When the (110) face of B2 AuMg (11.5-Å-thick slab) is calculated with DFT (LDA), the DOS within ~0.2 eV of EF is 0.334 states/eV per atom.
We ran DFT (PBE) on the (100) face of ordered W0.5Mo0.5N (space group Imm2) (8.5-Å-thick slab) and found that its DOS within ~0.2 eV of EF is 0.550 states/eV per atom.
We ran DFT (LDA) on the (110) face of B11 AgZr (4.9-Å-thick slab) and found that its DOS within ~0.2 eV of EF is 1.129 states/eV per atom.
We ran DFT (LDA) on a (0001) film of Mo3Sn (about 9 Å thick, with Si for the outermost Sn) and found that its DOS within ~0.2 eV of EF is 0.530 states/eV per atom.
We ran DFT (PBE) on the (10-10) face of ε-tantalum nitride (space group P-62m) (12.0-Å-thick slab) and found that its DOS within ~0.2 eV of EF is 0.354 states/eV per atom.
When the (110) surface of TiRuNiAl (space group P4mm) (4.3 Å film) is calculated with DFT (LDA), the DOS within ~0.2 eV of EF is 0.748 states/eV per atom.
We ran DFT (PBEsol) on the (10-10) face of Rh2Th (space group P6_3/mmc) (4.0-Å-thick slab) and found that its DOS within ~0.2 eV of EF is 1.000 states/eV per atom.
We ran DFT (PBE) on a film with its surfaces parallel to the (10-10) planes of CV2 (~10 Å thick, outermost V replaced by Nb) and found that its DOS within ~0.2 eV of EF is 0.731 states/eV per atom and its maximum local spin moment is 0.000 μ_B.
When the (11-20) face of AgCo (space group P-6m2) (6.7-Å-thick slab) is calculated with DFT (PBEsol), the DOS within ~0.2 eV of EF is 1.172 states/eV per atom, the spin polarization ratio near the Fermi energy is -70.86 % and the maximum local spin moment is 1.751 μ_B.
When the (100) surface of LaPd2Sb2 (space group P4/nmm) (7.0 Å film) is calculated with DFT (r2SCAN), the DOS within ~0.2 eV of EF is 0.484 states/eV per atom.
We ran DFT (PBE) on the (11-20) surface of MgPb (space group R-3m) (8.9 Å film) and found that its DOS within ~0.2 eV of EF is 0.529 states/eV per atom.
We ran DFT (PBE) on the (100) face of ZnNiLaSi (space group Cmmm) (4.2-Å-thick slab) (remark: doubtful) and found that its DOS within ~0.2 eV of EF is 0.483 states/eV per atom.